DFT results

[HSE06 hybrid DFT] Y2Ag2Se3S (Cm): volume = 25.6 Å³ per atom
[GGA-PBEsol] CsNaSeF6 (P312): volume = 20.2 Å³ per atom
[PET-OMat-S (machine-learned potential)] W3MoN4 (P3m1): elastic constant C44 = 52.10 GPa, Poisson's ratio (Hill average) = 0.377, longitudinal speed of sound in a polycrystal = 5.652 km/s, transverse speed of sound in a polycrystal = 2.516 km/s, elastic Debye temperature = 370.1 K
[r2SCAN meta-GGA] Li2SrTiO4 (I-42m), keeping the Li2BaTiO4 lattice: computed smallest direct gap = 5.157 eV